Simulation summary

We ran DFT-PBEsol on a neutral missing Si atom (v_Si) in Ta4CoSi in #124 (24 atoms per supercell) and found that its electronic density of states near the Fermi level (within about 0.4 eV) is 0.868 states/eV per atom.
We ran DFT-HSE06 on NaScGe2O6 in #15 and found that its E_form is -2.32 eV atom⁻¹.
We ran DFT-HSE06 on SmNi4Sn2 in #140 and found that its electronic density of states near the Fermi level (within about 0.4 eV) is 0.620 states/eV per atom, its electron spin polarization in an energy window around EF is 32.24 % and its maximum site-projected spin moment is 5.792 μB.
We ran DFT-PBEsol on the (010) facet of KCNSe in #14 (slab thickness = 11.2 Å) and found that its ionisation energy is 5.43 eV.
When Sr3CaIr2Au2In8 in #8 is calculated with HISS, the calculated bandgap energy is 0.00 eV.
When Al replacing Ga (Al_Ga) in In5Ga3As8 in #146 (1/6 substitution) is calculated with DFT-r2SCAN, the a-axis length is 10.33 Å, the lattice constant c is 12.55 Å, the average bond length at the dopant site (4 nearest neighbors) is 2.523 Å and the per-atom volume change ΔV/V0 is -0.051 %.
When the (100) facet of PrTiGe in #129 (slab thickness = 4.0 Å) is calculated with DFT-PBEsol, the mean NN distance is 2.715 Å, the slab thickness d between the centres of the outermost atoms is 2.335 Å and the minimum distance between any two atoms is 2.612 Å.
We ran HSEsol on the (101) facet of Y5PdIn4 in #123 (slab thickness = 10.3 Å) and found that its calculated bandgap energy is 0.00 eV.
When the (11-20) facet of ZnInPS in #160 (slab thickness = 12.0 Å) is calculated with HISS (remark: doubtful: it includes the strain energy of another functional's geometry), the specific surface energy is 0.58 J/m2.
We ran MACE-MPA-0 (machine-learned potential) on the (11-20) facet of HfZr2MoC4 in #160 (slab thickness = 8.1 Å) and found that its specific surface energy is 2.79 J/m2.
We ran optB88-vdW on Zr replacing Ti (Zr_Ti) in TiCuAl5 in #160 (1/4 substitution) and found that its electronic density of states near the Fermi level (within about 0.4 eV) is 0.561 states/eV per atom.
We ran DFT-r2SCAN on Pt replacing Cu (Pt_Cu) in Ca2CuO3 in #71 (x_Pt = 11.1%) and found that its electronic density of states near the Fermi level (within about 0.4 eV) is 0.110 states/eV per atom.
We ran PBE0-1/3 on F replacing N (F_N) in Al6C3N2 in #166 (1/8 substitution) and found that its calculated largest gap near EF is 1.988 eV and its calculated ε(lowest unoccupied) − ε(highest occupied) is 1.988 eV.
When Ti3SnC in Cmcm is calculated with DFT-HSE06, the electronic density of states near the Fermi level (within about 0.4 eV) is 0.474 states/eV per atom.
We ran DFT-PBEsol on BaCa2Sn in #63 and found that its average volume per atom is 38.2 A^3/atom.
We ran DFT-HSE06 on NiInSn in #216 (remark: doubtful: the k-mesh, or the interpolation on it, may be too coarse) and found that its incompressibility is 96 GPa.